r2SCAN meta-GGA predicts that Nb10Ga6C in P-31m has a Fermi-level density of states of 0.61 per eV per atom. r2SCAN meta-GGA gives CuYZn in No. 12 a Fermi-level density of states of 0.58 per eV per atom. r2SCAN meta-GGA gives Cu5La2Pd in No. 63 a Fermi-level density of states of 0.52 per eV per atom. r2SCAN meta-GGA predicts that CdF12Na6 in No. 148 has a Fermi-level density of states of 0.23 per eV per atom. r2SCAN+rVV10 predicts that Mn12Rb7Sb12 in No. 12 has a Fermi-level density of states of 0.059 per eV per atom. r2SCAN meta-GGA gives CuGa4 in Cmmm a Fermi-level density of states of 0.33 per eV per atom. r2SCAN+U predicts that FeLa2NiO6 in No. 12 has a Fermi-level density of states of 0.12 per eV per atom. r2SCAN meta-GGA gives Sr2Au3ZnIn4 in P-4m2 a Fermi-level density of states of 0.44 per eV per atom. r2SCAN meta-GGA gives Al9Co2Sr in No. 141 a Fermi-level density of states of 0.45 per eV per atom. r2SCAN meta-GGA predicts that AuIn3Mg3Rh2 in No. 189 has a Fermi-level density of states of 0.44 per eV per atom. r2SCAN meta-GGA predicts that AgO4Y2 in No. 139 has a Fermi-level density of states of 0.074 per eV per atom. r2SCAN meta-GGA gives PuRuB2 in Pnma a Fermi-level density of states of 0.52 per eV per atom. r2SCAN meta-GGA predicts that AlGaPd4Sc2 in No. 123 has a Fermi-level density of states of 0.47 per eV per atom. r2SCAN meta-GGA predicts that Sc2Cu2In in P42/mnm has a Fermi-level density of states of 0.75 per eV per atom. r2SCAN meta-GGA gives hcp Cu a Fermi-level density of states of 0.31 per eV per atom. r2SCAN meta-GGA gives Ge2Ti2Y in No. 139 a Fermi-level density of states of 0.32 per eV per atom. r2SCAN+rVV10 predicts that GeTe in No. 156 has a Fermi-level density of states of 0.10 per eV per atom. r2SCAN meta-GGA predicts that Pd2PtRhV2 in No. 26 has a Fermi-level density of states of 0.81 per eV per atom. r2SCAN meta-GGA gives Cu5In in No. 12 a Fermi-level density of states of 0.29 per eV per atom. r2SCAN meta-GGA gives HfIr12Sc3 in No. 123 a Fermi-level density of states of 1.05 per eV per atom. r2SCAN meta-GGA predicts that B2MoTi2 in No. 127 has a Fermi-level density of states of 0.47 per eV per atom. r2SCAN meta-GGA gives In7Ir2Zr in No. 139 a Fermi-level density of states of 0.30 per eV per atom. r2SCAN meta-GGA predicts that B2Fe5Hf2Si in No. 127 has a Fermi-level density of states of 0.42 per eV per atom. r2SCAN meta-GGA predicts that CuIrPdSn in No. 216 has a Fermi-level density of states of 0.46 per eV per atom.